DFT results

formula & system & method & remark & result \\
\hline
amorphous In-Ga-Zn oxide (In:Ga:Zn = 1:4:1) & O atom (neighbours Ga at 1.88 Å (which has 4 O), Ga at 1.95 Å (5 O), Ga at 1.95 Å (4 O); 3.85 Å from the defect) at an O vacancy (charge 0; the missing O was bonded to 2 Ga and 1 Zn; nearest metals Ga at 1.5 Å, Ga at 1.6 Å, Zn at 2.7 Å, Ga at 3.0 Å and Ga at 3.5 Å) & r2SCAN with half a core hole & such values missed their lab check; a learned potential made the glass & oxygen K-edge absorption threshold shift ΔE relative to the same atom in the absence of the defect 0.63 eV; ΔE$_{centroid}$ (O K-edge XAS, relative to the same atom without the defect) 0.01 eV \\
CH$_2$OH* on CO-precovered Rh(211), 9.4 CO nm⁻² & 1.07 nm² cell & rev-vdW-DF2 & this method missed its lab check on clean surfaces & formation energy referenced to gas-phase CH$_4$, H$_2$O and H$_2$ 1.38 eV; ΔE$_{ads}$ relative to the clean surface (positive = weaker adsorption) 0.82 eV \\